Simulation summary

transition-state theory on rev-vdW-DF2//r2SCAN+rVV10 predicts that the reaction CH3* + H* → CH4(g) (recombinative desorption) at two bonded surface atoms (Ga-CH3 and P-H) on (110) surface of GaP, otherwise clean (simulation box cross-sectional area: 1.25 nm2) (remark: r2SCAN+rVV10 missed its lab check on barriers; a higher saddle may lie on the way) has a log10 of the barrier-crossing rate constant (k in s⁻¹) at 400 °C of 0.2, a log10 of the barrier-crossing rate constant (k in s⁻¹) at 550 °C of 2.5 and a log10 of the barrier-crossing rate constant (k in s⁻¹) at 700 °C of 4.0. transition-state theory on rev-vdW-DF2//r2SCAN+rVV10 predicts that the reaction MoCl5 → MoCl4* + Cl* (dissociative adsorption) on clean Cu(100) (slab model with a 1.01 nm² lateral cell) (remark: r2SCAN+rVV10 missed its lab check on barriers; the saddle may be that of another motion) has a log k (base 10, s⁻¹) referenced to the adsorbed state, T = 100 °C of 10.0, a log k (base 10, s⁻¹) referenced to the adsorbed state, T = 200 °C of 10.6, a log k (base 10, s⁻¹) referenced to the adsorbed state, T = 300 °C of 11.0 and a log k (base 10, s⁻¹) referenced to the adsorbed state, T = 400 °C of 11.3. transition-state theory on rev-vdW-DF2//r2SCAN+rVV10 gives the etch step (*N)3Si(NH2) + HF(g) + NH3(g) → (*N)3SiF + NH3(g) + NH3(g) (HF replacing NH2, with NH3 as the proton's relay) on a-Si₃N₄ surface at coverages of 4.3 nm⁻² for NH₂ and 4.3 nm⁻² for NH (Si site, reactant r(Si-N) = 1.72, 1.75, 1.77, 1.77 Å, rupture of the 1.72 Å bond, A_cell = 1.16 nm²) (remark: r2SCAN+rVV10 missed its lab check on barriers; its edge-sharing tetrahedra may be unusually reactive; one patch of a glass that a learned potential made; one site of one small amorphous model; the barrier may be largely the molecule's release from another site; the surface is metastable, as it has a lower form) a decadic logarithm of the barrier-crossing rate constant in s⁻¹ from the adsorbed state at 25 °C of -9.2 and a decadic logarithm of the barrier-crossing rate constant in s⁻¹ from the adsorbed state at 250 °C of 0.3. transition-state theory on HSE06-D3(BJ)//r2SCAN+rVV10 gives the reaction O-Ta(NMe2)4* + H2O + H2O → O-Ta(NMe2)3(OH)* + HNMe2 + H2O (co-reactant's ligand exchange; following O-H* + Ta(NMe2)5 → O-Ta(NMe2)4* + HNMe2; the grafted Ta is bonded to one O of the surface) on α-cristobalite SiO2(101) with 4.9 single silanols per nm² (1.63 nm² cell) (remark: r2SCAN+rVV10 missed its lab check on barriers; a barrierless path may exist; the products lie above the transition state) a decadic logarithm of the unimolecular rate constant (s⁻¹) for reaction of the adsorbed complex at 100 °C of 6.5, a decadic logarithm of the unimolecular rate constant (s⁻¹) for reaction of the adsorbed complex at 200 °C of 7.4, a decadic logarithm of the unimolecular rate constant (s⁻¹) for reaction of the adsorbed complex at 300 °C of 8.0 and a decadic logarithm of the unimolecular rate constant (s⁻¹) for reaction of the adsorbed complex at 400 °C of 8.4. transition-state theory on RPBE//r2SCAN+rVV10 predicts that the reaction BH3(g) → BH2* + H* (dissociative adsorption) at two bonded surface atoms (bare C and bare C) on otherwise H-covered diamond(110) (1.07 nm² cell) (remark: r2SCAN+rVV10 missed its lab check on barriers) has a log k (base 10, s⁻¹) referenced to the adsorbed state, T = 700 °C of 11.8, a log k (base 10, s⁻¹) referenced to the adsorbed state, T = 900 °C of 12.0 and a log k (base 10, s⁻¹) referenced to the adsorbed state, T = 1100 °C of 12.1. transition-state theory on RPBE//r2SCAN+rVV10 gives the reaction F* + H* → HF(g) (recombinative desorption) at facing atoms of two dimer rows (Ge-F and Sn-H) on Ge(001)-(2×1) with no spectator adsorbates around the reaction site (slab model with a 2.56 nm² lateral cell) (remark: r2SCAN+rVV10 missed its lab check on barriers) a log10(k/s⁻¹) at 300 °C of 2.7, a log10(k/s⁻¹) at 400 °C of 4.2 and a log10(k/s⁻¹) at 500 °C of 5.4. transition-state theory on r2SCAN+rVV10 gives the reaction AlCl3(g) → AlCl2* + Cl* (dissociative adsorption; AlCl2 goes to the Al adatom and Cl to the Al rest atom) at an adatom and the nearest rest atom (bare Al and bare Al) on AlN(0001)-(2×2)-Al_ad, clean surface (slab model with a 1.00 nm² lateral cell) (remark: this method missed its lab check on barriers; a barrierless path may exist; a lower path may exist; one fragment hasn't reached its own site; the saddle may be that of another motion) a log k (base 10, s⁻¹) referenced to the adsorbed state, T = 1100 °C of 10.6, a log k (base 10, s⁻¹) referenced to the adsorbed state, T = 1350 °C of 11.0 and a log k (base 10, s⁻¹) referenced to the adsorbed state, T = 1600 °C of 11.3. transition-state theory on r2SCAN+rVV10 predicts that the reaction AsH2C(CH3)3(g) → AsHC(CH3)3* + H* (dissociative adsorption; AsHC(CH3)3 goes to the In atom and H to the Sb atom) at two bonded surface atoms (bare In and bare Sb) on clean InSb(110) (1.80 nm² cell) (remark: this method missed its lab check on barriers) has a log k (base 10, s⁻¹) referenced to the adsorbed state, T = 300 °C of 1.9, a log k (base 10, s⁻¹) referenced to the adsorbed state, T = 400 °C of 3.5 and a log k (base 10, s⁻¹) referenced to the adsorbed state, T = 500 °C of 4.7. transition-state theory on r2SCAN+rVV10 predicts that the reaction Ge-H* + ZrCp(NMe2)3 → Ge-Zr(C5H5)(NMe2)2* + HNMe2 (ligand exchange on a hydrogen-ended surface) on Ge(100)-(2×1):H, one H per surface dimer atom (slab model with a 1.28 nm² lateral cell) (remark: not checked against measurements; a lower path may exist) has a log k (base 10, s⁻¹) referenced to the adsorbed state, T = 100 °C of 10.2, a log k (base 10, s⁻¹) referenced to the adsorbed state, T = 200 °C of 10.7, a log k (base 10, s⁻¹) referenced to the adsorbed state, T = 300 °C of 11.1 and a log k (base 10, s⁻¹) referenced to the adsorbed state, T = 400 °C of 11.3. transition-state theory on HSE06-D3(BJ)//r2SCAN+rVV10 predicts that the etch step Cl(g) → Cl (on the site's own Si), with the surface's Ge-Si parted (the first reaction of Cl• near the Si-Si back bond of (*Ge)(*Si)SiCl2; once the site has reacted with 1 Cl2; Ge in place of one of the site's Si neighbours) on Si(100)-(2×1), with one Cl on each dimer atom (1.18 nm² cell) (remark: this method missed its lab check on barriers; another bond may react more easily; includes the strain of a crowded layer; its electronic state is in doubt; semilocal DFT tends to lower or remove radicals' barriers) has a decadic logarithm of the barrier-crossing rate constant in s⁻¹ from the adsorbed state at 25 °C of 9.6, a decadic logarithm of the barrier-crossing rate constant in s⁻¹ from the adsorbed state at 250 °C of 10.7 and a decadic logarithm of the barrier-crossing rate constant in s⁻¹ from the adsorbed state at 600 °C of 11.3. transition-state theory on RPBE//r2SCAN+rVV10 gives the ligand transfer O* + BF3 → O-BF2* + F*, which hands F to a top Zn atom (originally bonded to 3 O) on bare wurtzite ZnO(10-10) (1.34 nm² cell) (remark: not checked against measurements; a higher saddle may lie on the way; the saddle covers only a later part of the step) a common logarithm of the elementary-step rate constant in s⁻¹ at 150 °C, referenced to the adsorbed state of 8.9, a common logarithm of the elementary-step rate constant in s⁻¹ at 250 °C, referenced to the adsorbed state of 9.7 and a common logarithm of the elementary-step rate constant in s⁻¹ at 350 °C, referenced to the adsorbed state of 10.3.